{"compound": "Ga2CaSb2O7", "space_group": "R32", "method": "r²SCAN+rVV10", "net spin moment [μ_B/atom]": 0.0}